HSE06 predicts that trigonal La7LuTi8Sb8O48 (No. 149) has a computed electronic band gap Eg with SOC included of 4.72 eV, a density ρ of 5.65 g/cc and a ΔE vs. competing phases of 8 meV atom⁻¹.